{"compound": "Ti3Zn", "space_group": "I4/mmm", "method": "MS-PBEl", "density of states within about 0.2 eV of the Fermi energy [states/eV per atom]": 0.990, "average Fermi velocity [10⁵ m/s]": 2.129}
{"compound": "Li3Y3AgCuZn", "space_group": "P-6", "method": "optB88-vdW", "density of states within about 0.2 eV of the Fermi energy [states/eV per atom]": 1.001}
{"compound": "D03 GaMn3", "system": "+3% biaxial strain in (111), no Poisson relaxation", "method": "r2SCAN-L", "density of states within about 0.2 eV of the Fermi energy [states/eV per atom]": 0.598, "average Fermi velocity [10⁵ m/s]": 2.296, "largest local spin magnetic moment μ_spin [μB]": 3.277, "experiment": "unstrained GaMn3 (D0_22, I4/mmm): ordered moment 3.29 μB (for Mn, 2b site, total magnitude, tilted 21 deg from c-axis, neutron diffraction)"}
{"compound": "Sr2AuZn", "space_group": "P21/m", "system": "+1.5% biaxial strain in the (001) plane", "method": "DFT (PBEsol)", "density of states within about 0.2 eV of the Fermi energy [states/eV per atom]": 0.652, "elastic strain energy [meV per atom]": 1.581, "mean biaxial stress (tension positive) [GPa]": 0.543}
{"compound": "Co4NbPt", "space_group": "F-43m", "system": "under biaxial strain of +1.5% in the (001) plane", "method": "DFT (LDA)", "density of states within about 0.2 eV of the Fermi energy [states/eV per atom]": 1.699, "spin polarization ratio near the Fermi energy [%]": -61.88, "largest local spin magnetic moment μ_spin [μB]": 0.969, "magnetocrystalline anisotropy energy (positive for an easy axis) [meV per atom]": 0.142, "E_MCA/V (easy axis positive) [MJ/m³]": 1.920, "mL (most magnetic element) [μB]": 0.045}
{"compound": "Pd3W", "space_group": "Pm-3n", "method": "DFT (LDA)", "density of states within about 0.2 eV of the Fermi energy [states/eV per atom]": 0.353}
{"compound": "CGe3Si2", "space_group": "P3m1", "method": "GFN1-xTB (tight binding)", "density of states within about 0.2 eV of the Fermi energy [states/eV per atom]": 0.065, "elastic tensor component C11 [GPa]": 67.47, "elastic tensor component C12 [GPa]": 113.1, "elastic tensor component C13 [GPa]": 48.24, "elastic tensor component C33 [GPa]": 191.5, "elastic tensor component C44 [GPa]": 24.41}
{"compound": "MgB12", "system": "sheet", "method": "DFT (PBEsol)", "remark": "doubtful", "density of states within about 0.2 eV of the Fermi energy [states/eV per atom]": 0.518}
{"compound": "Al3Cu2Ir", "space_group": "P-3m1", "method": "MVS", "density of states within about 0.2 eV of the Fermi energy [states/eV per atom]": 0.247}
{"compound": "Fe5Ge", "space_group": "P-3m1", "method": "BEEF-vdW", "density of states within about 0.2 eV of the Fermi energy [states/eV per atom]": 0.853, "spin polarization ratio near the Fermi energy [%]": -32.32, "largest local spin magnetic moment μ_spin [μB]": 2.489}
{"compound": "Br6NbV", "space_group": "Fm-3m", "method": "DFT (r2SCAN)", "density of states within about 0.2 eV of the Fermi energy [states/eV per atom]": 0.553, "spin polarization ratio near the Fermi energy [%]": -99.27, "largest local spin magnetic moment μ_spin [μB]": 2.578}
{"compound": "ErGa2LaNi4", "space_group": "P-6m2", "method": "DFT (PBEsol)", "density of states within about 0.2 eV of the Fermi energy [states/eV per atom]": 1.315, "spin polarization ratio near the Fermi energy [%]": -54.51, "largest local spin magnetic moment μ_spin [μB]": 2.578}
{"compound": "MoRu5TaW", "space_group": "Cm", "method": "TM", "density of states within about 0.2 eV of the Fermi energy [states/eV per atom]": 0.894}
{"compound": "NbV4Rh", "space_group": "F-43m", "system": "+3% uniaxial strain along [001]", "method": "DFT (LDA)", "density of states within about 0.2 eV of the Fermi energy [states/eV per atom]": 1.254, "elastic strain energy [meV per atom]": 6.638, "longitudinal stress in uniaxial tension (+) or compression (−) [GPa]": 5.181}
{"compound": "Ir7Ge", "space_group": "Fm-3m", "method": "WC", "density of states within about 0.2 eV of the Fermi energy [states/eV per atom]": 0.789}
{"compound": "rutile VO2", "space_group": "P42/mnm", "system": "-2.25% uniaxial strain along [110], other dimensions held", "method": "DFT (PBEsol)", "density of states within about 0.2 eV of the Fermi energy [states/eV per atom]": 0.497, "spin polarization ratio near the Fermi energy [%]": 80.78, "largest local spin magnetic moment μ_spin [μB]": 0.866, "elastic strain energy [meV per atom]": 8.616, "longitudinal stress in uniaxial tension (+) or compression (−) [GPa]": -13.21}
{"compound": "As2CaMn2", "space_group": "P-3m1", "method": "DFT (r2SCAN)", "remark": "not the ground state", "density of states within about 0.2 eV of the Fermi energy [states/eV per atom]": 0.300, "spin polarization ratio near the Fermi energy [%]": -52.29, "largest local spin magnetic moment μ_spin [μB]": 4.357}
{"compound": "AlCa6O2Sn", "space_group": "Fm-3m", "system": "under biaxial strain of -1.5% in the (001) plane", "method": "SOGGA", "density of states within about 0.2 eV of the Fermi energy [states/eV per atom]": 0.562, "elastic strain energy [meV per atom]": 2.999, "mean biaxial stress (tension positive) [GPa]": -1.471}
{"compound": "V4MnRu", "space_group": "P4/mmm", "system": "+4.5% shear strain between [100] and [001]", "method": "SCAN", "density of states within about 0.2 eV of the Fermi energy [states/eV per atom]": 0.564}
{"compound": "Bi2Ga2S5", "space_group": "P-3m1", "system": "with the lattice vectors of Ga2Bi2Se5", "method": "optB88-vdW", "remark": "doubtful", "density of states within about 0.2 eV of the Fermi energy [states/eV per atom]": 0.175}
{"compound": "GeHfNbSi", "space_group": "P21/m", "method": "PBEsol+SOC", "density of states within about 0.2 eV of the Fermi energy [states/eV per atom]": 0.428}
{"compound": "Hf2Pd2SiGe3", "space_group": "Amm2", "method": "hybrid DFT (HSE06)", "density of states within about 0.2 eV of the Fermi energy [states/eV per atom]": 0.239}
{"compound": "Ti2TaVN2", "space_group": "P4mm", "system": "-1.5% biaxial strain in the (100) plane, other dimensions held", "method": "DFT (r2SCAN)", "density of states within about 0.2 eV of the Fermi energy [states/eV per atom]": 0.447, "elastic strain energy [meV per atom]": 9.988, "mean biaxial stress (tension positive) [GPa]": -8.949}
{"compound": "Ag3Li", "space_group": "Pm-3m", "system": "with the lattice vectors of PtAg3", "method": "hybrid DFT (HSE06)", "density of states within about 0.2 eV of the Fermi energy [states/eV per atom]": 0.290, "average Fermi velocity [10⁵ m/s]": 11.26}